DFT results

## the reaction Ni(tmeda)Cl2* → Ni(CH3N(CH2)CH2CH2N(CH3)CH3)Cl2* + H* on Al/Ni-terminated NiAl(110) precovered with 7.3 CH3 per nm², 1.64 nm² cell, tmeda: tetramethylethylenediamine
harmonic transition-state theory on r2SCAN+rVV10//rev-vdW-DF2 results
remark: the same calculation in rev-vdW-DF2 missed its lab check on clean surfaces' barriers; may be too fast, as any rise to the separated fragments isn't counted; may be bound too weakly, as this method favours another spin; further bonds break past the saddle
log10 of the forward rate constant in s⁻¹ (200 °C): -0.7
log10 of the forward rate constant in s⁻¹ (300 °C): 1.7
log10 of the forward rate constant in s⁻¹ (400 °C): 3.5